HISS predicts that the arsenic dangling bond (backed by two gallium atoms and one indium atom) with added fluorine near the interface of In0.5Ga0.5As(110) with Al2O3 (1.0 Å into the In0.5Ga0.5As from interface 2, the lower (110) face of In0.5Ga0.5As against Al2O3) (remark: one site in one model; a lower structure may be missing; the passivant also bonds to other atoms; the passivant doesn't stay bonded at the defect; the defect moves or rebonds away from this site; the same calculation in HSE06 missed its lab check) has a 0/-2 CTL relative to the In0.5Ga0.5As VBM of 0.44 eV.